DFT results

According to DFT (PBEsol), praseodymium aluminate (space group R-3c) has a calculated band gap of 0.00 eV.